{"formula": "Nb2O2IBr3", "sg": "P1, No. 1", "xc": "rVV10", "cell volume per atom [Å3/atom]": 24}